{"compound": "trigonal Hf3Zr2SSe9", "space_group": "P3m1", "method": "HSE06+D3(BJ)", "calculated widest gap near the Fermi level [eV]": 1.029, "calculated gap between filled and empty levels [eV]": 1.029}